Computed values

Within transition-state theory on r²SCAN+rVV10, the reaction Si-C + HBr → Si-Br + H-C of one molecule with one Si-C bond in amorphous SiCN:H with a hydrogen content of 39 at.% (simulation cell Si36N22C28H54) (for one 1.92 Å Si–C bond selected for low transition-state energy, attacked Si coordinated by 2 N and 2 C, leaving C by 1 H and 3 Si, at 93°, 102° and 146° to the breaking bond) (remark: not checked against measurements; the glass is a bond-switching model; the highest of 2 saddles; no tunnelling or back reaction) is found to have a log10 of the pre-exponential factor in s⁻¹ at 900 °C, including the zero-point contribution of 12.8.
The reaction Ta-O + H2 → Ta-H + H-O of one molecule with one Ta-O bond in a-Ta2O5 (bond selected as typical, Ta–O distance 2.05 Å, first shell of 6 O for the attacked Ta and 3 Ta for the leaving O, Ta–O–Ta angles involving the bond 108°, 124°) was studied in transition-state theory on r²SCAN+rVV10 (remark: not checked against measurements; a learned potential made the glass; reducing the cations instead may be far more favourable; rough, as the saddle's unstable mode wasn't resolved; the attacked bond doesn't fully break; a higher saddle may lie on the way; no tunnelling or back reaction), where its log10 of the pre-exponential factor in s⁻¹ at 25 °C, including the zero-point contribution equals 12.8, its log10 of the pre-exponential factor in s⁻¹ at 400 °C, including the zero-point contribution equals 12.4 and its log10 of the pre-exponential factor in s⁻¹ at 900 °C, including the zero-point contribution equals 12.2.
Within transition-state theory on r²SCAN+rVV10, the reaction Si-O + NH3 → Si-NH2 + H-O of one molecule with one Si-O bond in methyl-terminated OSG (SiCOH) with Me/Si ≈ 0.67 (Si27C18O45H54 cell) (attack at the Si of one SiO3C1 unit, 1.63 Å bond taken as typical, leaving O shared by 2 Si with a bridging angle of 148°) (remark: not checked against measurements; the glass is a bond-switching model; rough, as the saddle's unstable mode wasn't resolved; no tunnelling or back reaction) is found to have a log10 of the pre-exponential factor in s⁻¹ at 25 °C, including the zero-point contribution of 11.8, a log₁₀ k (k in s⁻¹, from the reactant complex, 400 °C) of -2.8, a base-10 logarithm of the per-bond reaction rate in s⁻¹ under equilibrium with the gas phase (p = 1 bar, T = 400 °C) of -8.1, a log10 of the pre-exponential factor in s⁻¹ at 400 °C, including the zero-point contribution of 11.5, a log₁₀ k (k in s⁻¹, from the reactant complex, 900 °C) of 3.1 and a base-10 logarithm of the per-bond reaction rate in s⁻¹ under equilibrium with the gas phase (p = 1 bar, T = 900 °C) of -2.4.
Within transition-state theory on r²SCAN+rVV10, the reaction Si-H + NH3 → Si-NH2 + H2 of one molecule with one Si-H bond in hydrogenated silicon nitride glass (SiN:H, H atomic fraction 20%) represented by Si44N62H26 (for a single 1.48 Å bond judged typical, the attacked silicon binding hydrogen at 1.48 Å and three nitrogen atoms at 1.71, 1.75 and 1.75 Å, the leaving hydrogen binding 1 Si) (remark: not checked against measurements; the glass is a bond-switching model; the highest of 2 saddles; rough, as the saddle's unstable mode wasn't resolved; no tunnelling or back reaction) is found to have a log10 of the pre-exponential factor in s⁻¹ at 25 °C, including the zero-point contribution of 12.0, a log₁₀ k (k in s⁻¹, from the reactant complex, 400 °C) of -3.0, a base-10 logarithm of the per-bond reaction rate in s⁻¹ under equilibrium with the gas phase (p = 1 bar, T = 400 °C) of -10.7, a log10 of the pre-exponential factor in s⁻¹ at 400 °C, including the zero-point contribution of 11.8, a log₁₀ k (k in s⁻¹, from the reactant complex, 900 °C) of 3.1 and a base-10 logarithm of the per-bond reaction rate in s⁻¹ under equilibrium with the gas phase (p = 1 bar, T = 900 °C) of -4.5.
The reaction Si-O + HF → Si-F + H-O of one molecule with one Si-O bond in FSG (SiOF) with 7 at.% F (modeled as Si36F8O68) (single site chosen for a low-energy product: bond length 1.63 Å, Si under attack with 4 O neighbors, departing O with 2 Si neighbors and a bond angle of 123°) was studied in transition-state theory on r²SCAN+rVV10 (remark: not checked against measurements; the glass is a bond-switching model; no tunnelling or back reaction), where its log10 of the pre-exponential factor in s⁻¹ at 900 °C, including the zero-point contribution equals 12.5.
Within transition-state theory on r²SCAN+rVV10, the reaction Si-H + HCl → Si-Cl + H2 of one molecule with one Si-H bond in amorphous hydrogenated silicon carbide (a-SiC:H) containing 42 at.% hydrogen (Si40C44H60 model) (for a single 1.48 Å bond judged typical, the attacked silicon binding hydrogen at 1.48 Å and three carbon atoms at 1.85, 1.87 and 1.89 Å, the leaving hydrogen binding 1 Si) (remark: not checked against measurements; the glass is a bond-switching model; no tunnelling or back reaction) is found to have a log10 of the pre-exponential factor in s⁻¹ at 900 °C, including the zero-point contribution of 12.5.
The reaction Si-O + H2 → Si-H + H-O of one molecule with one Si-O bond in amorphous organosilicate dielectric (SiCOH) with a CH2 bridge fraction of 0.25 (model composition Si32C16O48H32) (attack at the Si of one SiO3C1 unit, 1.62 Å bond taken as typical, leaving O shared by 2 Si with a bridging angle of 138°) was studied in transition-state theory on r²SCAN+rVV10 (remark: not checked against measurements; the glass is a bond-switching model; no tunnelling or back reaction), where its log10 of the pre-exponential factor in s⁻¹ at 900 °C, including the zero-point contribution equals 10.5.
The reaction B-O + H2O → B-OH + H-O of one molecule with one B-O bond in BPSG with an atomic ratio B:P:Si = 3:2:14 (modeled as Si28B6P4O75) (for one 1.38 Å bond taken as typical, with O (linking 1 B and 1 P at 142°) displaced from the attacked B (3-fold coordinated by O)) was studied in transition-state theory on r²SCAN+rVV10 (remark: not checked against measurements; the glass is a bond-switching model; no tunnelling or back reaction), where its log10 of the pre-exponential factor in s⁻¹ at 25 °C, including the zero-point contribution equals 13.1, its log₁₀ k (k in s⁻¹, from the reactant complex, 400 °C) equals 2.1, its base-10 logarithm of the per-bond reaction rate in s⁻¹ under equilibrium with the gas phase (p = 1 bar, T = 400 °C) equals -1.6, its log10 of the pre-exponential factor in s⁻¹ at 400 °C, including the zero-point contribution equals 12.2, its log₁₀ k (k in s⁻¹, from the reactant complex, 900 °C) equals 6.1 and its base-10 logarithm of the per-bond reaction rate in s⁻¹ under equilibrium with the gas phase (p = 1 bar, T = 900 °C) equals 1.2.
Within transition-state theory on r²SCAN+rVV10, the reaction Si-O + HBr → Si-Br + H-O of one molecule with one Si-O bond in a-SiO2 (one typical bond, r = 1.62 Å, θ(Si–O–Si) = 128°, nearest neighbors of attacked Si: 4 O, of leaving O: 2 Si) (remark: not checked against measurements; a learned potential made the glass; rough, as the saddle's unstable mode wasn't resolved; no tunnelling or back reaction) is found to have a log10 of the pre-exponential factor in s⁻¹ at 25 °C, including the zero-point contribution of 11.9, a log₁₀ k (k in s⁻¹, from the reactant complex, 400 °C) of 5.1, a base-10 logarithm of the per-bond reaction rate in s⁻¹ under equilibrium with the gas phase (p = 1 bar, T = 400 °C) of -7.7, a log10 of the pre-exponential factor in s⁻¹ at 400 °C, including the zero-point contribution of 12.2, a log₁₀ k (k in s⁻¹, from the reactant complex, 900 °C) of 8.2 and a base-10 logarithm of the per-bond reaction rate in s⁻¹ under equilibrium with the gas phase (p = 1 bar, T = 900 °C) of -2.3.
Within transition-state theory on r²SCAN+rVV10, the reaction P-O + HCl → P-Cl + H-O of one molecule with one P-O bond in phosphosilicate glass (P/Si molar ratio 0.125, simulated as Si32P4O74) (for one 1.57 Å bond taken as typical, with O (linking 1 P and 1 Si at 134°) displaced from the attacked P (4-fold coordinated by O)) (remark: not checked against measurements; the glass is a bond-switching model; rough, as the saddle's unstable mode wasn't resolved; no tunnelling or back reaction) is found to have a log10 of the pre-exponential factor in s⁻¹ at 900 °C, including the zero-point contribution of 11.5.
Within transition-state theory on r²SCAN+rVV10, the reaction Si-O + H2 → Si-H + H-O of one molecule with one Si-O bond in amorphous Si2N2O (at one 1.6 Å bond picked as typical, with the attacked Si bonded to 3 O and 1 N, and the leaving O to 2 Si at an angle of 145° to the bond) (remark: not checked against measurements; a learned potential made the glass; other bonds change too; the attacked bond doesn't fully break; no tunnelling or back reaction) is found to have a log10 of the pre-exponential factor in s⁻¹ at 900 °C, including the zero-point contribution of 11.1.
The reaction Si-O + HF → Si-F + H-O of one molecule with one Si-O bond in OSG (SiCOH) with one methyl group per Si atom (modeled as Si22C22O33H66) (one bond selected for low ETS, r = 1.63 Å, θ(Si–O–Si) = 132°, nearest neighbors of attacked Si: 3 O and 1 C, of leaving O: 2 Si) was studied in transition-state theory on r²SCAN+rVV10 (remark: not checked against measurements; the glass is a bond-switching model; the highest of 2 saddles; a higher saddle may lie on the way; no tunnelling or back reaction), where its log10 of the pre-exponential factor in s⁻¹ at 25 °C, including the zero-point contribution equals 12.7, its log₁₀ k (k in s⁻¹, from the reactant complex, 400 °C) equals 3.9, its base-10 logarithm of the per-bond reaction rate in s⁻¹ under equilibrium with the gas phase (p = 1 bar, T = 400 °C) equals 1.1, its log10 of the pre-exponential factor in s⁻¹ at 400 °C, including the zero-point contribution equals 12.2, its log₁₀ k (k in s⁻¹, from the reactant complex, 900 °C) equals 7.2 and its base-10 logarithm of the per-bond reaction rate in s⁻¹ under equilibrium with the gas phase (p = 1 bar, T = 900 °C) equals 3.0.
Within transition-state theory on r²SCAN+rVV10, the reaction Si-O + H2O → Si-OH + H-O of one molecule with one Si-O bond in a-Si4O5N2 (attack at the Si of one SiO3N1 unit, 1.62 Å bond taken as typical, leaving O shared by 2 Si with a bridging angle of 124°) (remark: not checked against measurements; a learned potential made the glass; rough, as the saddle's unstable mode wasn't resolved; the attacked bond doesn't fully break; a higher saddle may lie on the way; no tunnelling or back reaction) is found to have a log10 of the pre-exponential factor in s⁻¹ at 25 °C, including the zero-point contribution of 12.4, a log₁₀ k (k in s⁻¹, from the reactant complex, 400 °C) of -2.0, a base-10 logarithm of the per-bond reaction rate in s⁻¹ under equilibrium with the gas phase (p = 1 bar, T = 400 °C) of -5.7, a log10 of the pre-exponential factor in s⁻¹ at 400 °C, including the zero-point contribution of 11.9, a log₁₀ k (k in s⁻¹, from the reactant complex, 900 °C) of 3.8 and a base-10 logarithm of the per-bond reaction rate in s⁻¹ under equilibrium with the gas phase (p = 1 bar, T = 900 °C) of -1.2.